Calculated properties

## Ti2TaCu6 (space group P6/mmm), Li replacing Cu, 8.33% Li
r2SCAN+SOC results
DOS within ~0.4 eV of EF: 0.533 states/eV per atom